Calculated properties

* ScGeIO6 (space group P312), on the lattice of ScPbIO6: DFT (PBEsol) reflectance at 589 nm 21.52 %, refractive index at 589 nm 2.636, extinction coefficient at 193 nm 1.351
* tetragonal AuCu2GaS4 (space group I-42m, No. 121): MS2 reflectance at 589 nm 2.917 %, refractive index at 589 nm 1.292, extinction coefficient at 589 nm 0.264, refractive index at 193 nm 2.122, extinction coefficient at 193 nm 1.412
* orthorhombic germanium selenide (space group Pmma, No. 51), lattice parameters set to GeS values: mBEEF reflectance at 589 nm 22.02 %, refractive index at 589 nm 2.743, extinction coefficient at 589 nm 0.247, refractive index at 193 nm 1.952, extinction coefficient at 193 nm 2.257 [lab value: unstrained GeSe (Pnma): refractive index 4.25 (at 589 nm)]
* tetragonal tantalum phosphide (space group I41md, No. 109), +3% (100) biaxial strain, out-of-plane dimension fixed: DFT (PBEsol) reflectance at 589 nm 49.91 %, refractive index at 589 nm 4.223, refractive index at 193 nm 2.255, extinction coefficient at 193 nm 2.876
* tetragonal ordered SrCoGe0.5Si0.5 (space group P4mm, No. 99), lattice parameters set to Sr2Rh2GeSi values: vdW-DF2 reflectance at 589 nm 35.59 %, refractive index at 589 nm 2.395, extinction coefficient at 589 nm 1.829, refractive index at 193 nm 1.349, extinction coefficient at 193 nm 1.755
* H6NiO3F3 (space group R3m): HLE17 reflectance at 589 nm 6.420 %, refractive index at 589 nm 1.432, extinction coefficient at 589 nm 0.454, refractive index at 193 nm 1.111, extinction coefficient at 193 nm 0.035
* hexagonal Hf3IrHg2Al3 (space group P-62m, No. 189), P = 12 GPa: DFT (PBEsol) reflectance at 589 nm 49.17 %, refractive index at 589 nm 3.683, extinction coefficient at 589 nm 2.655, refractive index at 193 nm 1.732, extinction coefficient at 193 nm 2.380
* cubic TaAg (space group Pm-3m, No. 221): AM05 reflectance at 589 nm 52.95 %, refractive index at 589 nm 2.468, extinction coefficient at 589 nm 2.992, refractive index at 193 nm 1.991, extinction coefficient at 193 nm 2.495
* monoclinic VSn2TaTe7Se (space group Pm, No. 6), P = 8 GPa: r2SCAN+D3(BJ) reflectance at 589 nm 49.40 %, refractive index at 589 nm 3.124, extinction coefficient at 589 nm 2.773, refractive index at 193 nm 1.507, extinction coefficient at 193 nm 2.195
* hexagonal Zr3In (space group P63/mmc, No. 194), lattice parameters set to Ti3In values: DFT (PBEsol) reflectance at 589 nm 61.00 %, refractive index at 589 nm 3.093, extinction coefficient at 589 nm 3.869, refractive index at 193 nm 1.484, extinction coefficient at 193 nm 1.943
* Ca2Si3O8 (space group C2/m), +1% biaxial strain in the (001) plane: HSE06+BSE reflectance at 589 nm 8.650 %, refractive index at 589 nm 1.833
* CoPdSi2 (space group P4mm): r2SCAN meta-GGA reflectance at 589 nm 49.42 %, refractive index at 589 nm 3.169, extinction coefficient at 589 nm 2.771, refractive index at 193 nm 2.027, extinction coefficient at 193 nm 2.267